Calculations on Cd2(BF4)As in I-42d, no. 122 with r²SCAN+rVV10 yield a formation energy of -2.06 eV per atom.

With DFT-PBEsol, we obtain for YIrC2 in Amm2, no. 38 a formation energy of -0.32 eV per atom.

Calculations on β-Li2BeSiO4 with DFT-r2SCAN yield a formation energy of -2.83 eV per atom.

Calculations on W2O3Br4 in C2/m, no. 12 with r²SCAN+rVV10 yield a volume of 21.9 Å³ per atom.